Calculations on S substituting for O (site 2 of 2) in La3BiO6 (R-3) (1 in 24) with MACE-MPA-0 (machine-learned potential) yield a substitution energy of 2.29 eV.
Calculations on FeLaBa2O6 (Fm-3m) with hybrid DFT (HSE06) (remark: not the ground state; doubtful: two programs disagree under PBEsol) yield a calculated band-gap energy of 2.02 eV.
With PET-OMAD-S (machine-learned potential), we obtain for Mg4Be2TeSe2S3 (Cm) a K_0 of 55 GPa.
Calculations on cubic Si3N4 with hybrid DFT (HSE06) yield a calculated maximum bandgap in the neighbourhood of the Fermi energy of 4.766 eV and a calculated E_LUMO − E_HOMO of 4.766 eV. In experiments on it, the band gap is 5.05 eV (γ, spinel, direct).
With DFT (r2SCAN), we obtain for the point defect V_{H} (q = 0) in SrLi2AsH (Cmcm) (40-atom cell, from the pure elements) a formation enthalpy of 1.18 eV.
Calculations on ZrSrO3 (Pmc21) with DFT (r2SCAN) yield a strong-absorption edge at α = 10 × 10⁴ cm⁻¹ of 4.685 eV, an optical reflectance for 589 nm light of 12.70 %, an index of refraction at 589 nm of 2.107, a k (589 nm) of 0.000, an index of refraction at 193 nm of 2.547 and a k (193 nm) of 0.991.
Calculations on Mg2Ga (P31m) with hybrid DFT (HSE06) yield a D(E) averaged from about 0.4 eV below to about 0.4 eV above E_F of 0.276 states/eV per atom.
Calculations on Ta2WVS8 (Pmm2) with HSE06+D3(BJ) yield a D(E) averaged from about 0.4 eV below to about 0.4 eV above E_F of 0.140 states/eV per atom and a highest spin moment of any atom of 1.484 Bohr magnetons.